Computed values

When an orthorhombic Si2N2O(110)/α-Cr2O3(01-12) junction is calculated with r2SCAN+rVV10 with HSE06 band edges, the valence band step from Cr2O3 to Si2N2O is -0.25 eV and the conduction band step from Cr2O3 to Si2N2O is 1.85 eV.
We ran HSE on I-42d MgGeP2(001) on I-42d ZnGeAs2(100) (remark: not checked against measurements) and found that its valence band step from ZnGeAs2 to MgGeP2 is -0.64 eV and its conduction band step from ZnGeAs2 to MgGeP2 is 0.39 eV.
When an orthorhombic Ag2SO4(111)/rock-salt MgO(100) junction is calculated with r2SCAN+rVV10 with HSE06 band edges, the valence band step from MgO to Ag2SO4 is -0.08 eV and the conduction band step from MgO to Ag2SO4 is -3.61 eV.
When a cubic CuCl(100)/cubic ZnS(100) junction, fit 2 is calculated with r2SCAN+rVV10 with dielectric-dependent hybrid r2SCAN band edges (remark: this method missed its lab check), the valence band step from ZnS to CuCl is 0.77 eV and the conduction band step from ZnS to CuCl is -0.15 eV.
When C2/c Ta2O5(100) on Pnma Ca2Si(001) is calculated with r2SCAN+rVV10 with HSE06 band edges, the valence band step from Ca2Si to Ta2O5 is -4.21 eV and the conduction band step from Ca2Si to Ta2O5 is -0.20 eV.
When Fd-3m C(110) on R-3 Ba2BiSbO6(10-14) is calculated with r2SCAN+rVV10 with HSE06 band edges, the valence band step from Ba2BiSbO6 to C is -0.05 eV and the conduction band step from Ba2BiSbO6 to C is 2.55 eV.
When F-43m AlAs(110) on I-42d CdSnP2(110), fit 4 is calculated with r2SCAN+rVV10 with dielectric-dependent hybrid r2SCAN band edges (remark: this method missed its lab check), the valence band step from CdSnP2 to AlAs is -0.40 eV and the conduction band step from CdSnP2 to AlAs is 0.55 eV.
When the interface of MgO with SrTiO3 is measured, the valence band offset is 0 eV (in size). We ran r2SCAN+rVV10 with dielectric-dependent hybrid r2SCAN band edges on a rock-salt MgO(100)/cubic SrTiO3(100) junction (remark: this method missed its lab check) and found that its valence band step from SrTiO3 to MgO is -1.30 eV and its conduction band step from SrTiO3 to MgO is 3.75 eV.